DFT (r2SCAN) predicts that intermetallic SrCu₂Ag (#160) has an enthalpy of formation of -0.06 eV per atom.
DFT (r2SCAN) gives intermetallic Sc₁₁Ni₄Al₉ (#65) a Sc–Ni nearest-neighbor distance of 2.55 Å, a Ni–Al nearest-neighbor distance of 2.70 Å and a Sc–Al nearest-neighbor distance of 2.88 Å.
DFT (r2SCAN) gives Sr3MgCu3 (Cmcm) an unscreened Drude plasma energy of 2.89 eV, a lowest principal unscreened plasma frequency of 2.38 eV, a lowest volume plasmon energy Ep of 7.46 eV, a LSPR quality factor −ε′/ε″ (λ = 633 nm) of 1.2, a solar absorptance of an opaque sample of 29 % and a light transmittance τv of a 10 nm layer of 44 %.
DFT (r2SCAN) predicts that intermetallic La₂NiZn₃ (#25) (remark: elastically unstable) has a mass density of 6.73 g cm⁻³.